Relaxed structures from a DFT study of interstitial O near the interface of orthorhombic Hf0.5Zr0.5O2(100) on amorphous SiO2

They can include metastable forms and reference structures, such as a clean host or a free molecule. Learned potentials proposed many of the starting structures, and made any amorphous part.

A periodic cell (Hf50O349Si74Zr50, charge -2), relaxed in HSE06:
523
Lattice="11.3553 11.343 0 -11.2586 11.343 0 0 0 25.8547" pbc="T T T"
O 5.065 9.968 0.11
O -0.46 10.499 0.059
O -0.071 21.568 0.066
O 3.008 5.996 0.158
O 5.832 7.188 0.232
O -6.353 7.633 0.248
O -4.508 12.358 0.236
O 6.755 12.384 0.192
O 2.911 17.357 0.192
O -4.031 8.835 0.273
O 9.339 13.196 0.279
O -1.974 13.289 0.321
O 0.356 18.133 0.28
O 0.335 6.75 0.382
O -8.865 10.92 0.385
O 2.524 11.218 0.413
O 4.95 15.503 0.421
O -6.459 15.346 0.486
Zr -2.186 4.1 0.94
Zr 2.442 13.252 0.89
Hf 1.097 4.972 1.006
Zr -0.012 8.719 1.023
Hf 3.218 9.445 1.038
Zr -8.849 13.168 0.954
Zr -2.199 15.472 1.024
Hf 1.092 16.319 0.956
Hf -7.779 9.286 1.074
Hf -3.425 18.767 1.062
Zr -0.062 19.881 1.22
Zr -4.459 10.646 1.349
Zr 6.798 10.628 1.279
Zr 4.698 17.19 1.325
Zr 4.74 5.726 1.364
Hf -3.04 7.386 1.41
Hf 10.489 11.924 1.448
Hf -0.77 12.032 1.431
Hf -5.358 14.051 1.441
Hf 5.941 14.122 1.382
O -0.384 3.685 1.831
O 8.772 10.746 1.766
O -7.049 12.874 1.802
O 4.257 12.998 1.832
O -0.355 14.99 1.839
O -4.704 6.225 1.888
O -2.536 10.802 1.852
O -4.562 17.208 1.928
O 1.852 19.8 1.879
O 1.771 8.346 1.999
O -6.01 10.062 2.435
O 7.745 14.695 2.427
O 0.92 1.076 2.466
O 2.029 3.39 2.454
O -1.371 7.926 2.544
O 4.201 7.953 2.519
O 1.001 12.465 2.512
O -3.585 14.577 2.504
O 2.047 14.803 2.454
O -2.401 5.604 2.579
O -0.234 10.238 2.65
O 5.437 10.209 2.625
O -2.306 16.816 2.645
O -1.421 19.245 2.56
O 3.233 5.588 2.686
O -7.183 7.922 2.667
O 3.263 16.946 2.687
O -0.269 21.559 2.705
O 7.396 8.616 2.781
O -4.825 12.324 2.809
O 6.495 12.483 2.774
O 0.734 17.497 2.911
O 0.73 6.019 2.988
O -3.816 8.708 2.951
O -8.324 10.701 3.045
O 3.004 10.675 3.005
O 5.342 15.411 3.013
O -1.52 1.637 3.104
O -5.991 15.32 3.055
O -1.458 12.971 3.193
Zr 0.252 2.847 3.619
Zr -4.237 5.116 3.642
Zr 2.471 7.329 3.594
Zr -6.709 11.811 3.639
Zr 4.657 11.88 3.622
Zr 0.303 14.196 3.635
Zr 2.439 18.668 3.599
Zr 9.212 9.637 3.668
Zr -1.995 9.701 3.68
Zr -4.156 16.404 3.72
Hf 5.614 8.614 3.939
Hf 3.421 4.066 4.038
Hf -0.983 6.307 3.991
Hf -5.66 8.574 3.966
Hf -10.087 10.868 3.984
Hf 1.253 10.89 3.982
Hf 7.994 13.157 4.012
Hf 3.464 15.424 4.018
Hf -0.995 17.654 3.979
Hf -3.301 13.105 4.058
O -0.983 4.223 4.52
O -5.478 6.528 4.476
O 5.822 6.518 4.452
O 1.268 8.782 4.537
O 8.071 11.085 4.499
O -7.762 13.318 4.489
O 3.534 13.341 4.495
O 1.292 20.136 4.513
O -3.195 11.06 4.572
O -0.893 15.583 4.579
O 0.499 1.275 5.033
O -6.244 10.322 5.046
O 2.757 5.802 5.144
O -1.728 8.101 5.056
O 5.026 10.356 5.099
O 0.566 12.635 5.069
O -3.947 14.855 5.119
O 7.346 14.902 5.061
O 2.795 17.164 5.123
O -1.709 19.427 5.055
O 1.672 3.537 5.247
O -2.829 5.827 5.213
O 3.941 8.074 5.218
O -2.783 17.155 5.245
O -7.358 8.072 5.273
O -0.576 10.384 5.256
O 1.733 14.903 5.255
O -0.566 21.708 5.267
O -5.061 12.603 5.394
O 6.236 12.635 5.354
O 6.985 8.823 5.611
O 0.171 6.519 5.731
O -4.356 8.797 5.679
O -8.834 11.086 5.714
O 2.468 11.093 5.724
O -6.563 15.596 5.735
O 4.734 15.609 5.723
O 0.232 17.884 5.709
O -2.079 13.358 5.804
O 9.212 13.361 5.766
Zr 0.087 8.623 6.246
Zr -2.196 4.082 6.283
Zr 4.579 6.335 6.255
Zr -4.44 10.856 6.296
Zr 6.844 10.88 6.266
Zr -8.953 13.131 6.288
Zr 2.356 13.149 6.288
Zr -2.128 15.411 6.311
Zr 4.622 17.682 6.274
Zr 0.113 19.963 6.254
Hf -3.169 7.424 6.578
Hf -7.661 9.672 6.611
Hf 3.649 9.685 6.61
Hf -0.873 11.969 6.614
Hf 10.406 11.964 6.597
Hf 1.402 16.491 6.646
Hf -3.142 18.77 6.582
Hf 1.365 5.135 6.655
Hf -5.39 14.206 6.682
Hf 5.905 14.226 6.664
O -4.88 6.246 7.115
O 1.927 8.555 7.143
O -4.835 17.584 7.109
O 1.962 19.917 7.137
O -0.366 3.984 7.175
O -2.622 10.848 7.202
O 8.664 10.843 7.176
O -7.134 13.096 7.21
O 4.184 13.103 7.209
O -0.306 15.337 7.206
O 0.815 1.133 7.597
O -1.412 7.964 7.649
O 0.88 12.48 7.621
O -1.377 19.306 7.639
O 3.153 5.661 7.7
O -5.911 10.239 7.666
O 5.414 10.24 7.672
O 7.673 14.791 7.722
O 3.187 17.014 7.69
O -2.529 5.698 7.837
O 4.279 7.985 7.849
O -0.26 10.215 7.822
O -3.628 14.779 7.752
O -2.487 17.039 7.847
O -0.234 21.563 7.825
O 1.982 3.397 7.947
O -7.041 7.989 7.877
O -4.742 12.506 8.018
O 6.567 12.519 7.993
O 2.038 14.745 7.952
O 0.764 6.273 8.347
O -3.784 8.591 8.323
O 7.512 8.582 8.307
O 0.803 17.636 8.341
O -1.537 1.765 8.428
O -8.245 10.835 8.373
O 3.075 10.827 8.372
O -1.475 13.109 8.448
O -6.009 15.311 8.434
O 5.295 15.325 8.424
Zr 0.17 2.89 8.941
Zr -4.364 5.235 8.9
Zr 2.506 7.438 8.864
Zr -2.073 9.743 8.877
Zr 9.215 9.749 8.871
Zr -4.319 16.571 8.905
Zr 2.544 18.784 8.87
Zr -6.524 11.986 8.965
Zr 4.793 11.991 8.959
Zr 0.232 14.232 8.958
Hf -10.096 10.837 9.135
Hf 1.225 10.832 9.144
Hf -1.093 6.433 9.171
Hf -1.051 17.775 9.172
Hf 3.424 4.052 9.341
Hf -5.6 8.72 9.283
Hf 5.7 8.723 9.279
Hf 7.979 13.287 9.344
Hf 3.473 15.394 9.341
Hf -3.322 13.281 9.357
O -5.596 6.628 9.689
O 5.705 6.626 9.684
O 1.225 8.777 9.661
O 1.27 20.131 9.657
O -0.987 4.369 9.827
O -0.933 15.718 9.839
O -2.988 11.29 9.996
O 8.305 11.297 9.976
O -7.716 13.325 10.005
O 3.592 13.324 10.003
O 0.638 1.228 10.108
O 0.696 12.564 10.117
O -1.697 8.168 10.235
O -1.652 19.515 10.224
O 2.737 5.84 10.259
O -6.14 10.478 10.257
O 5.169 10.483 10.256
O 2.784 17.183 10.253
O -2.887 5.989 10.395
O -0.58 10.388 10.36
O -3.953 15.066 10.422
O 7.355 15.069 10.415
O -2.844 17.334 10.395
O -0.544 21.736 10.355
O 3.898 8.216 10.543
O 1.608 3.557 10.631
O -7.411 8.214 10.554
O 6.251 12.817 10.64
O 1.659 14.898 10.636
O -5.054 12.81 10.652
O -4.279 8.976 10.944
O 7.034 8.983 10.929
O 0.014 6.569 11.011
O 0.063 17.922 11.008
O -2.141 2.237 11.142
O -9.033 10.867 11.117
O 2.284 10.861 11.123
O -6.593 15.668 11.053
O 4.715 15.667 11.05
O -2.093 13.577 11.154
Zr 4.463 6.421 11.437
Zr 0.134 8.679 11.439
Zr 4.512 17.762 11.44
Zr 0.181 20.03 11.433
Zr -2.256 4.298 11.485
Zr -9.083 12.913 11.509
Zr 2.228 12.909 11.513
Zr -2.212 15.641 11.486
Zr -4.56 10.983 11.686
Zr 6.744 10.988 11.678
Hf -1.28 11.769 11.657
Hf 10.033 11.778 11.651
Hf 1.239 5.282 11.845
Hf -3.069 7.576 11.824
Hf 1.277 16.626 11.844
Hf -3.018 18.927 11.817
O 6.392 6.411 12.148
Hf -5.35 14.407 12.104
Hf 5.963 14.415 12.104
O -4.914 6.393 12.154
O 1.82 8.265 12.297
Hf -7.95 9.524 12.29
Hf 3.356 9.519 12.306
O 1.865 19.617 12.293
O -0.441 4.014 12.522
O -0.395 15.358 12.52
O 0.266 1.509 12.61
O -2.85 11.149 12.608
O 8.459 11.153 12.591
O 0.318 12.845 12.603
O 3.008 5.845 12.829
O 3.047 17.186 12.822
O -1.416 8.206 12.88
O -0.345 10.352 12.938
O -1.366 19.56 12.875
O -0.288 21.705 12.928
O -2.518 5.828 12.986
O -7.796 12.366 12.97
O 3.509 12.368 12.979
O -2.474 17.18 12.974
O -6.146 10.418 13.081
O 5.163 10.424 13.083
O -5.18 12.635 13.149
O 6.127 12.64 13.139
O -6.681 7.754 13.18
O 4.625 7.769 13.174
O -3.807 15.185 13.225
O 7.509 15.178 13.236
O 1.896 3.301 13.272
O 1.932 14.643 13.28
Si 0.284 2.894 13.414
Si 0.321 14.229 13.409
O -4.012 8.308 13.523
O 7.296 8.324 13.515
Si -5.19 7.258 13.563
Si 6.117 7.276 13.557
O -6.724 14.789 13.575
O 4.581 14.794 13.57
O 0.803 5.872 13.77
Si -6.477 11.872 13.779
Si 4.834 11.878 13.78
O 0.846 17.221 13.767
Si -0.977 9.304 14.013
Si -0.92 20.66 14.003
Si -3.479 5.181 14.142
Si -3.441 16.532 14.123
O -8.585 9.887 14.168
O 2.711 9.882 14.178
Si 2.276 6.153 14.316
Si 2.321 17.498 14.31
Si 3.167 3.538 14.379
Si 3.212 14.885 14.375
O -4.801 6.05 14.615
O -4.756 17.406 14.606
O 0.3 8.756 14.821
O 0.357 20.116 14.813
O -0.241 2.712 14.883
O -0.252 14.028 14.858
O -2.11 9.611 15.129
O 9.213 9.64 15.122
O 2.896 4.918 15.168
O 2.521 7.468 15.198
Si 1.87 8.958 15.178
O 2.943 16.265 15.163
O 2.571 18.814 15.188
Si 1.929 20.307 15.167
O -6.515 12.022 15.409
O 4.802 12.034 15.409
O -2.594 5.015 15.485
O -8.393 13.73 15.484
O 2.917 13.734 15.478
O -2.547 16.353 15.453
O -10.882 11.677 16.004
O 0.401 11.653 15.966
Si -0.223 1.809 16.218
Si -0.204 13.124 16.193
Si -7.154 13.19 16.363
Si 4.149 13.195 16.364
O -1.7 18.724 16.402
O -1.786 7.375 16.472
O -6.177 14.491 16.518
O 5.123 14.496 16.546
Si -2.097 8.964 16.628
O -1.744 12.919 16.635
O 9.579 12.964 16.618
Si -2.018 20.305 16.607
Si -1.899 5.789 16.738
O -9.51 9.58 16.687
O 1.776 9.578 16.697
Si -1.822 17.141 16.675
O -0.433 16.383 17.019
O -0.505 5.042 17.098
Si 0.539 10.522 17.144
Si 0.612 21.861 17.151
O 0.554 2.675 17.34
O 0.596 14.005 17.285
O -3.75 14.416 17.338
O 7.82 9.131 17.418
O -3.524 9.159 17.429
O -0.863 9.712 17.386
O 7.554 14.423 17.357
O -0.79 21.047 17.382
Si -5.213 14.936 17.733
Si 6.086 14.911 17.774
O -7.577 12.771 17.877
O 3.699 12.765 17.865
Si -2.542 13.53 17.893
Si 8.766 13.528 17.887
O -2.615 16.953 18.048
O -2.701 5.582 18.107
Si -0.157 15.189 18.092
O -5.158 16.522 18.084
Si -0.214 3.842 18.162
O 6.127 16.484 18.183
O -10.443 11.338 18.518
O 0.827 11.394 18.484
O -1.561 3.115 18.736
O 8.163 12.285 18.703
O -1.502 14.485 18.695
O -3.143 12.325 18.766
Si -4.239 8.923 18.898
Si 7.114 8.903 18.888
Si -3.91 17.15 18.947
Si -3.985 5.812 19.018
O -5.704 14.132 19.042
O 5.604 14.055 19.053
O -5.849 9.071 19.206
O 5.504 9.06 19.163
O -4.018 7.386 19.29
O 7.332 7.366 19.3
Si -6.996 13.216 19.344
Si 4.266 13.197 19.339
O 0.73 15.711 19.304
O 0.666 4.35 19.392
O 1.304 6.901 19.687
O 1.31 18.276 19.685
O 7.839 9.941 19.891
O -3.512 9.958 19.899
O 0.633 9.398 19.963
Si 0.343 10.97 19.971
Si -2.786 11.39 20.029
Si 8.511 11.4 20.004
Si 0.375 22.3 19.995
O -1.219 11.194 20.132
O 10.085 11.267 20.139
O -6.549 11.895 20.131
O 4.659 11.868 20.133
O 0.607 20.726 20.078
O -3.765 16.308 20.304
O -3.825 5.078 20.44
Si 1.254 5.447 20.394
O 3.126 8.707 20.379
O -7.926 14.025 20.407
O 3.33 14.041 20.371
Si 1.226 16.804 20.352
Si 1.58 8.258 20.528
O -8.224 8.73 20.456
Si -6.616 8.812 20.639
Si 4.727 8.784 20.587
Si 1.589 19.588 20.595
O 2.761 5.125 20.838
O 2.718 16.493 20.842
O 1.059 11.785 21.142
O -10.243 11.766 21.158
O 5.141 15.716 21.186
O 5.223 7.424 21.31
O 8.005 12.199 21.284
O -6.1 15.663 21.34
O -6.104 7.472 21.389
O -3.24 12.148 21.353
Si 3.618 15.294 21.395
Si 3.621 3.919 21.452
O 5.081 9.942 21.661
O -6.234 9.974 21.706
Si -6.569 11.543 21.718
Si 4.689 11.495 21.714
Si -4.555 15.941 21.66
Si 6.634 15.961 21.703
O 0.274 16.852 21.663
O 0.387 5.535 21.759
O 1.05 8.035 22.042
O 1.08 19.284 22.103
O -3.906 14.589 22.23
O 7.262 14.589 22.25
O 3.283 11.699 22.418
O -7.991 11.785 22.383
Si 7.253 12.993 22.438
O 5.751 12.414 22.512
O -5.513 12.465 22.52
Si -3.99 13.002 22.462
Si -9.567 11.98 22.596
Si 1.711 12 22.605
O -4.481 17.195 22.682
O -4.806 5.767 22.841
Si 5.614 6.978 22.827
Si 0.5 17.951 22.846
Si 0.585 6.715 22.866
Si -5.835 7.022 22.927
O 3.283 3.675 23.017
O 3.385 15.105 22.982
O 1.474 13.512 23.125
O 1.35 2.106 23.176
O 4.355 6.273 23.568
O -0.773 6.755 23.718
O 6.044 8.277 23.684
O -10.069 10.895 23.698
O 1.137 10.986 23.702
O 4.15 18.009 23.681
O -0.868 18.054 23.686
O -5.129 8.214 23.781
O 8.08 12.725 23.8
O 1.823 6.489 23.859
O -3.212 12.749 23.851
O 1.679 17.572 23.86
Si 2.46 2.841 24.144
Si 2.556 14.265 24.104
Si 3.21 6.77 24.608
Si 2.885 18.282 24.694
O 3.445 13.245 24.949
O -7.988 13.068 24.96
O 3.804 8.228 25.089
Si 5.618 8.584 25.236
O 2.739 19.816 25.165
Si -1.067 6.415 25.297
Si -5.421 8.672 25.29
Si 1.09 10.93 25.33
Si -10.182 11.066 25.29
Si 7.945 13.214 25.311
Si -1.125 17.762 25.284
Si -3.361 13.246 25.355
O 1.856 14.98 25.439
O 1.859 3.593 25.496
O -0.599 4.769 25.53
O 1.525 9.276 25.595
O -0.627 16.139 25.593
O -6.101 10.085 25.675
O -3.901 14.724 25.73
O 7.486 14.726 25.657
O 0.576 1.194 25.8
O -2.628 5.878 25.83
O -1.617 7.97 25.822
O 7.225 9.078 25.845
O 0.669 12.546 25.816
O -2.678 17.182 25.775
O -1.672 19.283 25.848
